Computed values

At the Boltzmann equation in PET-OMat, on a structure that the potential relaxed and DFT didn't level, double perovskite Sr₂NiWO₆ (space group I4/m) (temperature: 300) (remark: without scattering by spins) shows a κ_lat along the b axis at room temperature from the phonon Boltzmann equation with a machine-learned potential of 1.70 W m⁻¹ K⁻¹ and a κL along c at room temperature (MLIP-BTE) of 2.43 W m⁻¹ K⁻¹. According to r²SCAN+rVV10, the (12-1) surface of PSe2 (space group P21) has a γ_surf of 0.22 J/m2. At the HSE06 level, LaB3O6 (space group C2/c) shows a maximum directional lattice thermal conductivity κ_lat at room temperature (BTE with HSE06 force constants) of 9.28 W m⁻¹ K⁻¹. According to r²SCAN, orthorhombic perovskite LaTmO₃ has a largest principal value of the r2SCAN BTE lattice thermal conductivity tensor at room temperature of 2.78 W m⁻¹ K⁻¹. According to Boltzmann equation in r²SCAN, Cu₂ZnSiTeS₃ (space group Cm) has a proportion of κL due to wave-like phonon tunnelling at room temperature (Boltzmann equation, r2SCAN) of 1.70 %, a lattice thermal conductivity anisotropy ratio κ_max/κ_min at room temperature (BTE, r2SCAN) of 1.28, a 300 K lattice thermal conductivity (LTC) in the lowest-κ direction from r2SCAN Boltzmann transport calculations of 5.10 W m⁻¹ K⁻¹, a r2SCAN average phonon linewidth-to-frequency ratio at room temperature of 2.9 % and an average lattice thermal conductivity at room temperature from the Boltzmann transport equation with r2SCAN of 5.68 W m⁻¹ K⁻¹. At the r²SCAN with independent particles and HSE06's gap, at long wavelengths level, SnGeO₄ (space group Cmmm) shows a long-wavelength birefringence in the independent-particle approximation of 0.077 and an index of refraction n(λ → ∞) at the independent-particle level of 1.94. At the r²SCAN level, Tb2FeCo2 (space group Cmce) shows a ρ of 9.09 g cm⁻³, an E_hull (compound itself excluded from the hull) of 64 meV per atom and a DOS at EF of 0.69 per eV per atom. According to r²SCAN+rVV10, Ni₅SbTe₂ (space group I4/mmm) has a formation energy from the elements of -0.18 eV per atom. At the r²SCAN level, SmCo2Ge2 (space group I4/mmm) shows a ρ of 8.44 g cm⁻³, an E_hull (compound itself excluded from the hull) of -47 meV per atom and a DOS at EF of 0.52 per eV per atom. According to r²SCAN, spinel ZnCo₂O₄ has a G of 92 GPa and a modulus of elasticity of 243 GPa. According to G₀W₀@r²SCAN, with spin-orbit coupling where it matters, averaged at 300 K, over all directions, KMgBO₃ (space group P2₁3) has a ⟨mh*⟩ (G₀W₀) of 5.83 m_0. At the perturbation theory (r²SCAN) level, ZrSe2 (space group P-3m1) shows a high-frequency dielectric constant used as input to AMSET of 10.6. According to r²SCAN+rVV10, Cu₂HgSnTe₂Se₂ (space group C2) has a cell volume per atom of 26.9 Å³ per atom. At the r²SCAN level, Re₁₇Fe₁₂ (space group I4̄3m) (remark: the magnetic order is undecided) shows a total magnetic moment per atom of 1.06 μB/atom. According to r²SCAN, HfVSi (space group I4/mmm) has a cell volume per atom of 15.9 Å³ per atom. At the r²SCAN level, Y₆CN₂(101̄) surface (space group C2/m) shows an E_vac − EF of 2.51 eV.